DFT results

crystal; system; method; remark; +1/0 trap level above the valence band edge of 4H-SiC [eV]; 0/-1 trap level above the valence band edge of 4H-SiC [eV]
V_Si near the SiO2/4H-SiC(1-100) interface; 2.8 Å past interface 1 into 4H-SiC, position bonded to 4 carbon atoms; DFT-r2SCAN; "one site in one model; a metastable level in HSE06; the defect moves or rebonds away from this site; the same calculation in HSE06 missed its lab check"; 1.66; 1.07